Calculated properties

| Crystal | Space group | Method | Remark | Formation enthalpy [eV atom⁻¹] |
|---|---|---|---|---|
| rhombohedral NbZrHf2N4 | R-3m | LDA | doubtful: it includes the strain energy of another functional's geometry | -2.21 |
| tetragonal Ni3Pt5Fe2 | P4/mmm | PET-OMat-S (machine-learned potential) | - | -0.16 |
| orthorhombic In2AgSbTe2 | Cmc2_1 | vdW-DF-C09 | doubtful: it includes the strain energy of another functional's geometry | -0.04 |
| monoclinic Sr2Sb2O2Se3 | C2/m | OFR2 | - | -1.58 |
| rhombohedral CuAgBa2 | R3m | PET-OMat-S (machine-learned potential) | - | -0.15 |
| tetragonal K2AsOF5 | I4mm | r2SCAN | - | -2.55 |
| rhombohedral Sn2Sc3LaSr2O12 | R3 | PBEsol | - | -2.96 |
| Ta4NbC5 | I4/m | PBEsol | - | -0.67 |